Computed values

Q: What does ωB97M-V/SMD//B3LYP-D4 give for the first intermediate in the aqueous cleavage of the Si-O bond of Si(C6H5)(OH)2-OSiH3 (a cluster model of a low-k film or a silane's monolayer) by HF (3 further explicit waters, etchant at 1 mol/L, associative path; at this point: adduct)?
A: The Si-O Wiberg bond order (bond to the leaving group) is 0.48, the intrinsic atomic orbital charge on the central Si is 1.81 e, the intrinsic atomic orbital charge on the leaving O is -0.99 e and the Si-F Wiberg bond order (new bond) is 0.47.

Q: What does ωB97M-V/SMD//B3LYP-D4 give for the second transition state in the aqueous cleavage of the Si-O bond of SiF3-OSiH3 (a cluster model of SiO2) by acid hydrolysis with H3O⁺ (2 further explicit waters, etchant at 1 mol/L, associative path; at this point: 2 H transfers)?
A: The Si-O Wiberg bond order (bond to the leaving group) is 0.51, the intrinsic atomic orbital charge on the central Si is 2.04 e and the intrinsic atomic orbital charge on the leaving O is -0.95 e.

Q: What does ωB97M-V/SMD//B3LYP-D4 give for the second transition state in the aqueous cleavage of the Si-O bond of Si(CH3)2-O in the ring Si(CH3)2O(SiH2O) (a cluster model of a low-k organosilicate) by water (3 further explicit waters, in pure water, associative path; at this point: Si-O breaks)?
A: The Si-O Wiberg bond order (bond to the leaving group) is 0.20, the intrinsic atomic orbital charge on the central Si is 1.66 e and the intrinsic atomic orbital charge on the leaving O is -1.16 e.

Task: estimate the ωB97M-V/SMD//B3LYP-D4 result for the first transition state for Si–O bond cleavage in SiF₃-OSi(OH)₃ (SiO₂ cluster model) by H₃PO₄ in water (4 further explicit waters, etchant at 1 mol/L, associative path; at this point: Si-O forms).
Answer: Si-O Wiberg bond order (bond to the leaving group) 0.74, intrinsic atomic orbital charge on the central Si 2.08 e, intrinsic atomic orbital charge on the leaving O -1.02 e and Si-O Wiberg bond order (forming bond) 0.23

Task: estimate the ωB97M-V/SMD//B3LYP-D4 result for the first transition state in the aqueous cleavage of the Si-O bond of Si(OH)2-O in the ring Si(OH)2O(SiH2O) (a cluster model of strained SiO2) by two HF (3 further explicit waters, etchant at 1 mol/L, its parts already together, associative path; at this point: Si-F forms and 4 H transfers).
Answer: Si-O Wiberg bond order (bond to the leaving group) 0.66, intrinsic atomic orbital charge on the central Si 1.90 e, intrinsic atomic orbital charge on the leaving O -1.05 e and Si-F Wiberg bond order (forming bond) 0.17

Task: estimate the ωB97M-V/SMD//B3LYP-D4 result for the third intermediate in the aqueous cleavage of the Si-O bond of Si(NH2)2(OH)-OSiH3 (a cluster model of silicon oxynitride) by two HF (3 further explicit waters, etchant at 1 mol/L, its parts already together, associative path; at this point: adduct).
Answer: Si-O Wiberg bond order (bond to the leaving group) 0.59, intrinsic atomic orbital charge on the central Si 1.84 e, intrinsic atomic orbital charge on the leaving O -1.04 e and Si-F Wiberg bond order (new bond) 0.48

Task: estimate the ωB97M-V/SMD//B3LYP-D4 result for the first transition state in the aqueous cleavage of the Si-O bond of Si(OH)3-OSi(CH3)3 (a cluster model of a silylated oxide or low-k film) by water (helped by H3PO4) (3 further explicit waters, etchant at 1 mol/L, associative path; at this point: Si-O forms and H transfer).
Answer: Si-O Wiberg bond order (bond to the leaving group) 0.69, intrinsic atomic orbital charge on the central Si 1.89 e, intrinsic atomic orbital charge on the leaving O -0.98 e and Si-O Wiberg bond order (forming bond) 0.21

Q: What does ωB97M-V/SMD//B3LYP-D4 give for aqueous SiF-O at a bridgehead of the cage Si(OSiH2O)3SiH (before any attack on the bond shown by the dash)?
A: The Si-O Wiberg bond order (bond to the leaving group) is 0.74, the intrinsic atomic orbital charge on the central Si is 2.01 e, the intrinsic atomic orbital charge on the leaving O is -1.01 e, the HOMO energy is -10.830 eV and the LUMO energy (may be a diffuse state) is 0.785 eV.

Q: What does ωB97M-V/SMD//B3LYP-D4 give for the first transition state in the aqueous cleavage of the Si-O bond of Si(CH=CH2)(CH3)2-OSiH3 (a cluster model of a silylated oxide or low-k film) by HF (3 further explicit waters, etchant at 1 mol/L, associative path; at this point: Si-F forms and 2 H transfers)?
A: The Si-O Wiberg bond order (bond to the leaving group) is 0.51, the intrinsic atomic orbital charge on the central Si is 1.51 e, the intrinsic atomic orbital charge on the leaving O is -1.02 e and the Si-F Wiberg bond order (forming bond) is 0.27.

Task: estimate the ωB97M-V/SMD//B3LYP-D4 result for the second transition state in the aqueous cleavage of the Si-O bond of Si(OSiH3)F2-OSiH3 (a cluster model of SiO2) by water (2 further explicit waters, in pure water, associative path; at this point: H transfer).
Answer: Si-O Wiberg bond order (bond to the leaving group) 0.62, intrinsic atomic orbital charge on the central Si 1.98 e and intrinsic atomic orbital charge on the leaving O -1.03 e

Task: estimate the ωB97M-V/SMD//B3LYP-D4 result for the first TS in the aqueous-phase, NH₃-promoted hydrolysis of the Si-O bond of SiO₂ modeled as the cluster Si(OH)F₂-OSi(OH)₃ (3 further explicit waters, etchant at 1 mol/L, associative path; at this point: Si-O forms and H transfer).
Answer: Si-O Wiberg bond order (bond to the leaving group) 0.68, intrinsic atomic orbital charge on the central Si 1.97 e, intrinsic atomic orbital charge on the leaving O -1.03 e and Si-O Wiberg bond order (forming bond) 0.43

Q: What does ωB97M-V/SMD//B3LYP-D4 give for the third transition state in the aqueous cleavage of the Si-O bond of Si(CH2OH)(OH)2-OSiH3 (a cluster model of a low-k film or a silane's monolayer) by H3PO4 (3 further explicit waters, etchant at 1 mol/L, associative path; at this point: Si-O breaks)?
A: The Si-O Wiberg bond order (bond to the leaving group) is 0.19, the intrinsic atomic orbital charge on the central Si is 1.77 e and the intrinsic atomic orbital charge on the leaving O is -0.87 e.

Task: estimate the ωB97M-V/SMD//B3LYP-D4 result for the second transition state in the aqueous cleavage of the Si-O bond of SiF3-OAl(OH)3⁻ (a cluster model of a silicate of Al) by H3PO4 (3 further explicit waters, etchant at 1 mol/L, associative path; at this point: H transfer).
Answer: Si-O Wiberg bond order (bond to the leaving group) 0.66, intrinsic atomic orbital charge on the central Si 2.02 e and intrinsic atomic orbital charge on the leaving O -0.97 e

Task: estimate the ωB97M-V/SMD//B3LYP-D4 result for the second transition state in the aqueous cleavage of the Si-O bond of Si(OH)3-OH by HF2⁻ (6 further explicit waters, etchant at 1 mol/L, associative path; at this point: H transfer).
Answer: Si-O Wiberg bond order (bond to the leaving group) 0.53, intrinsic atomic orbital charge on the central Si 1.91 e and intrinsic atomic orbital charge on the leaving O -0.83 e

Task: estimate the ωB97M-V/SMD//B3LYP-D4 result for the second intermediate species formed when an aqueous HF₂⁻ ion breaks the silicon–oxygen bond of the SiO₂ model compound SiF₃-OSi(OH)₃ (no further explicit waters, etchant at 1 mol/L, associative path; at this point: adduct).
Answer: Si-O Wiberg bond order (bond to the leaving group) 0.28, intrinsic atomic orbital charge on the central Si 2.03 e and intrinsic atomic orbital charge on the leaving O -0.83 e

Q: What does ωB97M-V/SMD//B3LYP-D4 give for the fourth transition state in the aqueous cleavage of the Si-O bond of Si(NH2)3-OSiH3 (a cluster model of silicon oxynitride) by two HF (3 further explicit waters, etchant at 1 mol/L, its parts already together, associative path; at this point: Si-O breaks)?
A: The Si-O Wiberg bond order (bond to the leaving group) is 0.10, the intrinsic atomic orbital charge on the central Si is 1.89 e and the intrinsic atomic orbital charge on the leaving O is -1.06 e.

Task: estimate the ωB97M-V/SMD//B3LYP-D4 result for the second intermediate in the aqueous cleavage of the Si-O bond of SiF-O at a corner of the cube Si8O12, whose other corners bear H (a cluster model of SiO2) by HF (3 further explicit waters, etchant at 1 mol/L, associative path; at this point: adduct).
Answer: Si-O Wiberg bond order (bond to the leaving group) 0.33, intrinsic atomic orbital charge on the central Si 2.00 e and intrinsic atomic orbital charge on the leaving O -0.86 e

Task: estimate the ωB97M-V/SMD//B3LYP-D4 result for the fifth intermediate in the aqueous cleavage of the Si-O bond of SiF3-OSiH3 (a cluster model of SiO2) by NH2OH (by its O) (3 further explicit waters, etchant at 1 mol/L, associative path; at this point: adduct).
Answer: Si-O Wiberg bond order (bond to the leaving group) 0.39, intrinsic atomic orbital charge on the central Si 1.94 e and intrinsic atomic orbital charge on the leaving O -0.84 e

Task: estimate the ωB97M-V/SMD//B3LYP-D4 result for the first transition state for Si–O bond cleavage in Si(OSiH₃)(OH)₂-OSiH₃ (SiO₂ cluster model) by H₃PO₄ in water (4 further explicit waters, etchant at 1 mol/L, associative path; at this point: Si-O forms).
Answer: Si-O Wiberg bond order (bond to the leaving group) 0.67, intrinsic atomic orbital charge on the central Si 1.88 e, intrinsic atomic orbital charge on the leaving O -1.00 e and Si-O Wiberg bond order (forming bond) 0.26

Q: What does ωB97M-V/SMD//B3LYP-D4 give for the first intermediate in the aqueous cleavage of the Si-O bond of Si(NH2)2(OH)-OSiH3 (a cluster model of silicon oxynitride) by HF with HCl (3 further explicit waters, etchant at 1 mol/L, its parts already together, associative path; at this point: adduct)?
A: The Si-O Wiberg bond order (bond to the leaving group) is 0.69, the intrinsic atomic orbital charge on the central Si is 1.87 e, the intrinsic atomic orbital charge on the leaving O is -1.02 e and the Si-F Wiberg bond order (new bond) is 0.50.

Q: What does ωB97M-V/SMD//B3LYP-D4 give for the second transition state in the aqueous cleavage of the Si-O bond of SiF3-OSiH3 (a cluster model of SiO2) by H3PO4 (4 further explicit waters, etchant at 1 mol/L, associative path; at this point: Si-O forms)?
A: The Si-O Wiberg bond order (bond to the leaving group) is 0.64, the intrinsic atomic orbital charge on the central Si is 2.00 e, the intrinsic atomic orbital charge on the leaving O is -1.00 e and the Si-O Wiberg bond order (forming bond) is 0.06.

Task: estimate the ωB97M-V/SMD//B3LYP-D4 result for transition state 3 of H₃O⁺-promoted hydrolytic cleavage of the Si-O bond in the SiO₂ model cluster Si(OH)₂F-OSi(OH)₃, aqueous (4 further explicit waters, etchant at 1 mol/L, associative path; at this point: H transfer).
Answer: Si-O Wiberg bond order (bond to the leaving group) 0.41, intrinsic atomic orbital charge on the central Si 1.93 e and intrinsic atomic orbital charge on the leaving O -0.93 e

Task: estimate the ωB97M-V/SMD//B3LYP-D4 result for the third intermediate in the aqueous cleavage of the Si-O bond of Si(OSiH3)F2-OSiH3 (a cluster model of SiO2) by water (4 further explicit waters, in pure water, associative path; at this point: adduct).
Answer: Si-O Wiberg bond order (bond to the leaving group) 0.38, intrinsic atomic orbital charge on the central Si 1.97 e and intrinsic atomic orbital charge on the leaving O -0.85 e

Q: What does ωB97M-V/SMD//B3LYP-D4 give for the first intermediate in the aqueous cleavage of the Si-O bond of Si(NH2)3-OSiH3 (a cluster model of silicon oxynitride) by two HF (3 further explicit waters, etchant at 1 mol/L, its parts already together, associative path; at this point: adduct)?
A: The Si-O Wiberg bond order (bond to the leaving group) is 0.68, the intrinsic atomic orbital charge on the central Si is 1.83 e, the intrinsic atomic orbital charge on the leaving O is -1.02 e and the Si-F Wiberg bond order (new bond) is 0.49.

Task: estimate the ωB97M-V/SMD//B3LYP-D4 result for the third transition state in the aqueous cleavage of the Si-O bond of SiF3-OSn(OH)3 (a cluster model of a silicate of Sn) by HF2⁻ (3 further explicit waters, etchant at 1 mol/L, associative path; at this point: Si-O forms and H transfer).
Answer: Si-O Wiberg bond order (bond to the leaving group) 0.60, intrinsic atomic orbital charge on the central Si 2.05 e, intrinsic atomic orbital charge on the leaving O -0.84 e and Si-O Wiberg bond order (forming bond) 0.06

Task: estimate the ωB97M-V/SMD//B3LYP-D4 result for the second transition state for Si–O bond cleavage by aqueous F⁻ in the SiO₂ cluster model Si(OH)₃-OSi(OH)₂F (3 further explicit waters, etchant at 1 mol/L, associative path; at this point: Si-O breaks).
Answer: Si-O Wiberg bond order (bond to the leaving group) 0.19, intrinsic atomic orbital charge on the central Si 1.95 e and intrinsic atomic orbital charge on the leaving O -1.07 e

Task: estimate the ωB97M-V/SMD//B3LYP-D4 result for the second transition state in the aqueous cleavage of the Si-O bond of Si(OH)2F-OH by H2PO4⁻ (3 further explicit waters, etchant at 1 mol/L, associative path; at this point: Si-O breaks and H transfer).
Answer: Si-O Wiberg bond order (bond to the leaving group) 0.46, intrinsic atomic orbital charge on the central Si 1.93 e and intrinsic atomic orbital charge on the leaving O -0.80 e

Q: What does ωB97M-V/SMD//B3LYP-D4 give for the first intermediate in the aqueous cleavage of the Si-O bond of Si(OSiH3)2(OH)-OH (a cluster model of SiO2) by F⁻ with NH4⁺ (3 further explicit waters, etchant at 1 mol/L, its parts already together, associative path; at this point: adduct)?
A: The Si-O Wiberg bond order (bond to the leaving group) is 0.71, the intrinsic atomic orbital charge on the central Si is 1.89 e, the intrinsic atomic orbital charge on the leaving O is -0.92 e and the Si-F Wiberg bond order (new bond) is 0.45.

Q: What does ωB97M-V/SMD//B3LYP-D4 give for transition state 3 of H₃O⁺-promoted hydrolytic cleavage of the Si-O bond in the SiO₂ model cluster Si(OH)₃-OSiH₃, aqueous (4 further explicit waters, etchant at 1 mol/L, associative path; at this point: Si-O breaks and 2 H transfers)?
A: The Si-O Wiberg bond order (bond to the leaving group) is 0.36, the intrinsic atomic orbital charge on the central Si is 1.89 e and the intrinsic atomic orbital charge on the leaving O is -0.85 e.

Task: estimate the ωB97M-V/SMD//B3LYP-D4 result for the fourth transition state in the aqueous cleavage of the Si-O bond of SiF3-OZr(OH)3 (a cluster model of a silicate of Zr) by OH⁻ (3 further explicit waters, etchant at 1 mol/L, associative path; at this point: Si-O breaks).
Answer: Si-O Wiberg bond order (bond to the leaving group) 0.06, intrinsic atomic orbital charge on the central Si 1.99 e and intrinsic atomic orbital charge on the leaving O -0.90 e

Q: What does ωB97M-V/SMD//B3LYP-D4 give for the second transition state in the aqueous cleavage of the Si-O bond of Si(OH)3-OGe(OH)3 (a cluster model of SiGe's oxide) by H3PO4 with H3O⁺ (3 further explicit waters, etchant at 1 mol/L, its parts already together, associative path; at this point: H transfer)?
A: The Si-O Wiberg bond order (bond to the leaving group) is 0.45, the intrinsic atomic orbital charge on the central Si is 1.88 e and the intrinsic atomic orbital charge on the leaving O is -0.88 e.

Q: What does ωB97M-V/SMD//B3LYP-D4 give for the second transition state in the aqueous cleavage of the Si-O bond of SiF3-OAl(OH)2(H2O) (a cluster model of a silicate of Al) by water (3 further explicit waters, in pure water, associative path; at this point: H transfer)?
A: The Si-O Wiberg bond order (bond to the leaving group) is 0.63, the intrinsic atomic orbital charge on the central Si is 2.01 e and the intrinsic atomic orbital charge on the leaving O is -0.96 e.